formula & space group & case & method & remark & result \\
\hline
4H-SiC & - & (V_{Si}–C_{Si}) defect complex, Si h site and Si k site, spin polarization 0 μB at q=0, 1 μB at q=-1, metastable atomic arrangement at q=-1 & DFT (r2SCAN) & the spin is unsure; may be a broken-symmetry spin state; this method missed its lab check & transition level above valence band (0/-1) 1.17 eV; transition level below conduction band (0/-1) 1.44 eV \\
wurtzite AlN & P63mc, No. 186 & (Hf_{Al}–Hf_{Al}) defect complex, most stable geometry for each charge state & hybrid DFT (HSE06) & the spin is unsure; not checked against measurements & transition level above valence band (0/-1) 5.00 eV; pressure coefficient of the transition level's height above the valence band (0/-1) 14 meV/GPa; pressure coefficient of the transition level's depth below the conduction band (0/-1) 29 meV/GPa \\
monoclinic HfO2 & - & W_{Hf} & r2SCAN with HSE06 band edges & spin-orbit coupling matters here, and is left out; less sure for a partly filled d or f shell; a charge may not be stable; the host's gap may be too narrow & transition level above valence band (-3/-4) 5.46 eV; transition level below conduction band (-3/-4) 0.23 eV \\
diamond (C) & - & (O_{C}–Be_{C}) defect complex, most stable geometry for each charge state & DFT (r2SCAN) & - & transition level above valence band (0/-1) 1.71 eV; pressure coefficient of the transition level's height above the valence band (0/-1) 9 meV/GPa; pressure coefficient of the transition level's depth below the conduction band (0/-1) -3 meV/GPa \\